Computed values

| formula | space group | method | result |
|---|---|---|---|
| CuBS3 | P21/c | DFT (r2SCAN) | magnetic moment 0.0 μB per atom |
| Ca2Ni2B | C2/c | DFT (r2SCAN) | calculated band gap 0.0 eV |
| GdSI | Pmmn | r2SCAN+D3 | magnetic moment 0.0 μB per atom |
| Ta2RuB2 | P4/mnc | DFT (PBE) | density 13.51 g/cm³; energy above competing phases 30 meV/atom; cohesive energy 7.78 eV/atom; states at Fermi level 0.49 per eV per atom |
| Hf2ZnB2 | P-6m2 | DFT (PBE) | density 10.56 g/cm³; energy above competing phases 75 meV/atom; cohesive energy 5.89 eV/atom; states at Fermi level 0.54 per eV per atom |
| K2AgSbI6 | P-3 | r2SCAN+rVV10 | magnetic moment 0.0 μB per atom |
| Sr3Mn2Cu2As4 | Immm | DFT (r2SCAN) | density 5.39 g/cm³; energy above competing phases 106 meV/atom; cohesive energy 3.66 eV/atom; states at Fermi level 0.12 per eV per atom |
| Ce2RhPt4Si3 | Ibam | DFT (PBEsol) | log10 of the Kondo temperature in K 2.8; share of the time for which Ce's 4f shell is empty, in the Kondo model 15 %; mean strength of the 4f shell's mixing over the 3 eV below the Fermi level 105 meV |
| VFe6Ge6 | P6/mmm | DFT (PBE) | density 7.83 g/cm³; energy above competing phases 33 meV/atom; cohesive energy 4.53 eV/atom; states at Fermi level 0.44 per eV per atom |
| vanadium oxydifluoride | Cc | DFT (PBEsol) | width of the frontier d band 5.12 eV; strongest hopping in the frontier d bands 0.556 eV; dimensions in which the strong hoppings join the ions 3; spread of the frontier d orbitals' levels 3.03 eV |
| Rb2LaClF4 | P4/mmm | DFT (r2SCAN) | electronic permittivity by r2SCAN 2.34 |
| K2SbAs3Te2 | P-1 | r2SCAN+rVV10 | mass that the first step takes up as O2 4.7 % |